Ba$_{2}$SrMgTa$_{2}$O$_{9}$(01$\bar{1}$1) slab in P$\bar{3}$m1 by DFT (r2SCAN) → surface energy 1.19 J/m²
Ba4PtO6 in R-3c by hybrid DFT (HSE06) → calculated least direct gap 3.54 eV, calculated band gap with spin-orbit coupling 3.41 eV
CsAgI$_{2}$ in Pcca by r²SCAN+rVV10 → density 4.90 g/cm³, cohesive energy 2.75 eV/atom
Y$_{7}$CmSi$_{8}$O$_{28}$ in P1 by DFT (r2SCAN) → energy of formation -3.48 eV per atom
LaAgSe in P6$_{3}$/mmc by DFT (r2SCAN) → bulk modulus 65 GPa
CsScAl$_{4}$CTe$_{2}$Se$_{4}$ in I$\bar{4}$m2 by DFT (r2SCAN) → shear modulus 34 GPa, Young's modulus 87 GPa
V5O12 in P21/c by r²SCAN+U → shear modulus 34 GPa, Young's modulus 83 GPa
LaAcO$_{3}$(0001) slab in P3m1 by r²SCAN+rVV10 → surface energy 1.10 J/m²
CsNdNb2O7 in Pmc21 by DFT-PBEsol → density 5.75 g/cm³, energy above competing phases 10 meV/atom
KPt$_{4}$Cu in P$\bar{6}$m2 by DFT (r2SCAN) → shear modulus 65.9 GPa, Young's modulus 172 GPa
La$_{2}$IrO$_{6}$ in P2$_{1}$2$_{1}$2$_{1}$ by DFT (r2SCAN) → net moment 0.00 μB per atom
CaTa$_{2}$O$_{6}$ in Pnma by r²SCAN, of the electrons alone, at long wavelengths → birefringence 0.180, refractive index 2.133
LaGaF in R-3m by r²SCAN+rVV10 → mean surface energy of the equilibrium shape 0.97 J/m², share of the equilibrium shape on its main form of face 32 %, flatness of the equilibrium shape 1.5, elongation of the equilibrium shape 1, sphericity of the equilibrium shape 0.91, formation energy of a 5 nm particle -2.245 eV per atom
TaMo$_{4}$C$_{5}$ in P6$_{3}$/mmc, O as a dilute alloying solute by DFT (r2SCAN) → heat of solution of O on C's site -2.51 eV, heat of solution of O on C's site at saturation 1.35 eV, change of volume by one atom of O on C's site 0.0 Å³
La$_{3}$Bi$_{5}$O$_{12}$ in C2/m by r²SCAN, harmonic → lowest optical phonon at Γ (negative if imaginary) by r2SCAN -200 cm⁻¹, highest phonon at Γ without the LO shift by r2SCAN 578 cm⁻¹, lowest phonon among the waves that double the cell (negative if imaginary) by r2SCAN -255 cm⁻¹, most imaginary phonon (negative, or 0 if there is none) by r2SCAN -255 cm⁻¹, top of the phonon spectrum by r2SCAN 590 cm⁻¹
BeAlF$_{5}$ in P4/n by DFT (r2SCAN) → net moment 0.00 μB per atom